1. InAgAuCu (P42/mmc, #131): HSE06 formation energy -0.11 eV/atom